Computed values

compound & space group & case & method & remark & result \\
\hline
Sn$_7$Ti$_3$O$_{20}$ & #65 & temperature: 600 K & DFT-r2SCAN & - & third- to second-order force ratio F$_3$/F$_2$ in percent at classical thermal displacements 20; percent 4-phonon contribution to τ⁻¹ of heat-carrying phonons 8; coherences' conductivity κ$_C$ as a percentage of total lattice thermal conductivity 14 \\
IOF$_3$ & #19 & valence-band holes & r²SCAN+SOC & - & Seebeck coefficient (1e+18 cm⁻³ doping, 900 K) 733 uV/K; Seebeck coefficient (1e+19 cm⁻³ doping, 900 K) 535 uV/K; Seebeck coefficient (1e+20 cm⁻³ doping, 900 K) 338 uV/K; Seebeck coefficient (1e+21 cm⁻³ doping, 900 K) 155 uV/K \\
MoRh$_2$Ba$_3$O$_9$ & #194 & temperature: 600 K & DFT-r2SCAN & - & third- to second-order force ratio F$_3$/F$_2$ in percent at classical thermal displacements 20; percent 4-phonon contribution to τ⁻¹ of heat-carrying phonons 13; coherences' conductivity κ$_C$ as a percentage of total lattice thermal conductivity 22 \\
InGeS3 & C2/m & holes & r²SCAN+SOC & The undoped crystal's own electrons and holes change the coefficient by 10 μV/K or more up to 10¹⁹ per cm³ at 900 K, and the second set's often at heavier doping and lower temperature too. Those values hang on the gap, and on giving electrons and holes the same relaxation time. r2SCAN usually makes a gap too narrow. HSE06 gives these bands a gap of 1.41 eV & largest ratio of power factor to scattering time at 300 K 12 ×10¹⁰ W/(m K² s); largest ratio of power factor to scattering time at 600 K 20 ×10¹⁰ W/(m K² s); largest ratio of power factor to scattering time at 900 K 24 ×10¹⁰ W/(m K² s) \\
BaZnO2 & Pnma & - & DFT-r2SCAN & without LO-TO splitting & ω$_{max}$(Γ) 603 cm^-1 \\
ZnMg$_5$N$_4$ & #59 & - & r²SCAN+SOC & - & Seebeck coefficient S$_a$ of the undoped material at 900 K -183 uV/K; Seebeck coefficient S$_b$ of the undoped material at 900 K -781 uV/K; Seebeck coefficient S$_c$ of the undoped material at 900 K -796 uV/K \\
VMgCuO$_4$ & #63 & electrons as charge carriers & HSE06+SOC & The electrons are so heavy that they may hop rather than move in bands, which the calculation assumes & Seebeck coefficient (1e+18 cm⁻³ doping, 900 K) -846 uV/K; Seebeck coefficient (1e+19 cm⁻³ doping, 900 K) -647 uV/K; Seebeck coefficient (1e+20 cm⁻³ doping, 900 K) -449 uV/K; Seebeck coefficient (1e+21 cm⁻³ doping, 900 K) -251 uV/K \\
AlLaCaO$_4$ & #107 & temperature: 300 K & DFT-r2SCAN & - & lattice thermal conductivity along the a axis within a single 100 nm grain 5.8 W/mK; κ$_L$ ∥ b (within one 100 nm grain) 5.8 W/mK; single-grain lattice thermal conductivity κ$_l$ (c axis, 100 nm grain) 3.0 W/mK \\